Simulation summary

At the harmonic phonons (r²SCAN, with PBEsol+U's Born charges) level, cubic CrF6LiTl2 (Fm-3m, #225) (element: Li) shows a single-axis r.m.s. atomic displacement √⟨u²⟩ of Li at T = 0 K (r2SCAN meta-GGA) of 0.1254 Å and a single-axis r.m.s. atomic displacement √⟨u²⟩ of Li at T = 298 K (r2SCAN meta-GGA) of 0.274 Å.